- Sr2Pt4CuSb3 [P-4m2]: r2SCAN meta-GGA ħω_p 4.18 eV, rms electron group velocity at EF 6.23 ×10⁵ m/s, bulk resistivity × electron mean free path 18.1 ×10⁻¹⁶ Ω m², lowest free-carrier plasma energy 3.09 eV, maximum plasma energy ħω_p 4.63 eV, ρ × λ (best axis) 14.6 ×10⁻¹⁶ Ω m²